DFT results

## Ga4BNP4 in Cm, #8, (0 1 0) surface plane, 3.6 Å film
PBEsol results
ionisation energy: 5.55 eV

## Ti6ZnAs2 in P-62m, #189
r2SCAN results
lattice parameter along the a axis: 6.884 Å
unit-cell parameter c: 3.518 Å
ρ: 5.778 g cm⁻³
average nearest-neighbor distance: 2.592 Å
minimum nearest-neighbour distance: 2.486 Å

## HfZrS2Te2 in P2/m, #10, 2D slab, 3 layers
HISS+SOC results
workfunction: 5.15 eV

## TiO2 in Pnma, #62, (0 0 1) surface plane, 9.0 Å film
r2SCAN results
E_surf: 0.86 J m⁻²
measured: TiO2 (rutile, P42/mnm): mean surface energy = 2.2 J/m² (calorimetry)

## Ge3Si in I-42d, #122
HSE06 results
computed widest band gap in the vicinity of the Fermi level: 1.189 eV
computed HOMO-LUMO energy gap ΔE_HL: 1.189 eV

## Zr5Te4 in I4/m, #87, B incorporated on the Te sublattice, 1 in 12
MS1 results
D(E) averaged from about 0.4 eV below to about 0.4 eV above E_F: 0.687 states/eV per atom

## Y2ScInN4 in R3m, #160, Al incorporated on the In sublattice, 1 in 4
PBEsol results
substitutional energy: -1.85 eV

## RuFeIr6 in P4/mmm, #123, Co incorporated on the Fe sublattice, 1 in 4
r2SCAN results
D(E) averaged from about 0.4 eV below to about 0.4 eV above E_F: 0.857 states/eV per atom
spin polarisation of the electronic states near the Fermi level: 2.85 %
total spin moment per cell: 1.338 Bohr magnetons
largest single-site spin moment (m_max): 3.352 Bohr magnetons

## Sb3Te2S in P-3m1, #164, neutral missing Sb atom (site 2 of 3), 48-atom cell, from the pure elements
rVV10 results
remark: doubtful
energy of formation: 1.53 eV

## Hf3Co in Cmcm, #63, neutral missing Co atom, 24-atom cell
LDA results
D(E) averaged from about 0.4 eV below to about 0.4 eV above E_F: 1.225 states/eV per atom

## AuBS2 in P21, #4
LDA results
remark: doubtful
m_e*: 0.60 m_e

## BaSnPbTe3 in C2/m, #12
PBEsol results
volume per atom: 35.4 Å³ per atom